At the r²SCAN level, an O atom (bonded to 2 In and 2 Zn; 3.09 Å from the defect) at an O vacancy (charge +2; the missing O was bonded to 1 In and 3 Zn; nearest metals Zn at 1.9 Å, Zn at 2.1 Å, In at 2.5 Å, Zn at 2.6 Å and Zn at 3.1 Å) in amorphous indium gallium zinc oxide with an atomic ratio of In:Ga:Zn = 2:1:3 (remark: not checked against measurements; a learned potential made the glass; without the cell's charged background, about 0.2 eV higher per unit of positive charge; with the core hole its sign may differ) shows an O 1s binding energy shift in the initial-state approximation, relative to the O mean in the pristine film of 0.46 eV and an O 1s BE shift (initial state only, same atom, defective minus pristine) of 0.24 eV.
At the r²SCAN level, an O atom (of a hydroxyl; neighbours Ga at 2.02 Å (which has 6 O), In at 2.26 Å (5 O), In at 2.35 Å (7 O); H at 0.994 Å; 0.99 Å from the defect) at interstitial H (charge -1; as a hydroxyl; nearest metals Ga at 2.3 Å, Ga at 2.5 Å, In at 2.5 Å, Ga at 2.9 Å and In at 3.0 Å) in amorphous In-Ga oxide (In:Ga = 1:2) (remark: not checked against measurements; a learned potential made the glass; metals trap two of the electrons, and in HSE06 such forms are almost never as stable as charge +1; includes a lasting rearrangement of the glass; without the cell's charged background, about 0.2 eV higher per unit of positive charge; with the core hole its sign may differ) shows an O 1s binding energy shift in the initial-state approximation, relative to the O mean in the pristine film of 0.55 eV and an O 1s BE shift (initial state only, same atom, defective minus pristine) of 1.35 eV.
According to r²SCAN, an O atom (bonded to 2 In and 1 Ga; 2.53 Å from the defect) at an O vacancy (charge 0; the missing O was bonded to 4 In; nearest metals In at 1.8 Å, In at 1.9 Å, In at 2.4 Å, In at 2.5 Å and Ga at 3.5 Å) in a-In-Ga-O (cation ratio In:Ga = 2:1) (remark: not checked against measurements; a learned potential made the glass; with the core hole its sign may differ) has an O 1s binding energy shift in the initial-state approximation, relative to the O mean in the pristine film of 0.00 eV and an O 1s BE shift (initial state only, same atom, defective minus pristine) of 0.16 eV.
According to r²SCAN, an O atom (bonded to 4 In; to 3 In without the defect; 3.73 Å from the defect) at an O vacancy with one H 3.7 Å away (charge -1; as H on metal; the missing O was bonded to 2 In and 1 Ga; the metals nearest to the vacant site are In at 2.0 Å, In at 2.0 Å, In at 3.4 Å, In at 3.4 Å and In at 3.5 Å) in a-In-Ga-O (cation ratio In:Ga = 3:1) (remark: not checked against measurements; a learned potential made the glass; metals trap two of the electrons, and in HSE06 such forms are almost never as stable as charge +1; without the cell's charged background, about 0.2 eV higher per unit of positive charge; with the core hole its sign may differ) has an O 1s binding energy shift in the initial-state approximation, relative to the O mean in the pristine film of -0.28 eV and an O 1s BE shift (initial state only, same atom, defective minus pristine) of 0.21 eV.